Compound; System; Theory; Elastic strain energy [meV atom⁻¹]; Mean in-plane normal stress in the tension-positive convention [GPa]
K2NiF4-type dicalcium silicate; (100) biaxial strain, ε = +3%; SOGGA; 17.64; 8.802